| crystal | symmetry | system | functional | remark | metastable (0/1-) defect level below the bottom of the conduction band [eV] |
|---|---|---|---|---|---|
| monoclinic zirconia | P2₁/c | Si-Si pair (Si_Zr–Si_Zr) | HSE06 | a level of Si_Zr–Si_Zr may be missing | 0.15 |